First-principles data

| Formula | Method | Remark | Result |
|---|---|---|---|
| I-42d AgAlS2(103) on I-42d AgGaS2(103), fit 4 | r2SCAN+rVV10 with dielectric-dependent hybrid r2SCAN band edges | not checked against measurements | Ev(film) - Ev(substrate) -0.47 eV; Ec(film) - Ec(substrate) 0.69 eV |
| hexagonal BeO(10-10)/orthorhombic BaZnOS(110) heterointerface | r2SCAN+rVV10 with HSE06 band edges | - | Ev(film) - Ev(substrate) -3.34 eV; Ec(film) - Ec(substrate) 2.87 eV |
| cubic BeSe(110)/tetragonal MnO2(100) heterointerface | r2SCAN+rVV10 with HSE06 band edges | - | Ev(film) - Ev(substrate) 0.99 eV; Ec(film) - Ec(substrate) 2.55 eV |
| tetragonal CdSiAs2(101)/TiO2(110) (P42/mnm) heterointerface | r2SCAN+rVV10 with HSE06 band edges | - | Ev(film) - Ev(substrate) 2.62 eV; Ec(film) - Ec(substrate) 0.70 eV |
| R-3m CuAlO2(01-12) on I4/mmm Ba3In2O6(001) | r2SCAN+rVV10 with HSE06 band edges | - | Ev(film) - Ev(substrate) 1.14 eV; Ec(film) - Ec(substrate) 2.52 eV |
| orthorhombic CdP2(110)/monoclinic HfZrO4(10-2) [ferroelectric hafnia (210)] heterointerface | r2SCAN+rVV10 with HSE06 band edges | - | Ev(film) - Ev(substrate) 3.08 eV; Ec(film) - Ec(substrate) -0.53 eV |
| monoclinic As2Se3(010)/wolframite-type ZnWO4(110) heterointerface | r2SCAN+rVV10 with HSE06 band edges | - | Ev(film) - Ev(substrate) 2.86 eV; Ec(film) - Ec(substrate) 0.48 eV |
| polar orthorhombic ZrO2(100)/monoclinic HfSe3(001) heterointerface | r2SCAN+rVV10 with HSE06 band edges | - | Ev(film) - Ev(substrate) -2.05 eV; Ec(film) - Ec(substrate) 2.62 eV |
| F-43m AlSb(110) on Cmce LaOS(201) | r2SCAN+rVV10 with HSE06 band edges | - | Ev(film) - Ev(substrate) 1.18 eV; Ec(film) - Ec(substrate) 0.22 eV |
| orthorhombic perovskite KNbO3(010)/tetragonal CdZnTe2(100) [zincblende (110)] heterointerface | r2SCAN+rVV10 with HSE06 band edges | - | Ev(film) - Ev(substrate) -2.83 eV; Ec(film) - Ec(substrate) -1.06 eV |
| rhombohedral ZnPtF6(01-12)/hexagonal GaN(10-10) heterointerface | r2SCAN+rVV10 with HSE06 band edges | - | Ev(film) - Ev(substrate) -1.82 eV; Ec(film) - Ec(substrate) -0.75 eV |
| tetragonal ZnSnP2(101)/tetragonal CuGaSe2(101) heterointerface, fit 2 | DFT-HSE06 | this method missed its lab check | Ev(film) - Ev(substrate) 0.12 eV; Ec(film) - Ec(substrate) 0.47 eV |
| hexagonal CaTa4O11(11-20)/monoclinic V2Se9(110) heterointerface | r2SCAN+rVV10 with HSE06 band edges | - | Ev(film) - Ev(substrate) -1.91 eV; Ec(film) - Ec(substrate) 1.51 eV |
| trigonal Te(10-10)/cubic PbSe(110) heterointerface | r2SCAN+rVV10 with HSE06 band edges | - | Ev(film) - Ev(substrate) -0.34 eV |
| R-3m RbHoSe2(0001) on P42/nmc ZrO2(101) | r2SCAN+rVV10 with HSE06 band edges | 4f levels left out | Ev(film) - Ev(substrate) 5.31 eV; Ec(film) - Ec(substrate) 2.18 eV |
| t-HfO2(100)/cubic K2Pt(111) heterointerface | r2SCAN+rVV10 with HSE06 band edges | - | Ev(film) - Ev(substrate) -2.21 eV; Ec(film) - Ec(substrate) 2.27 eV |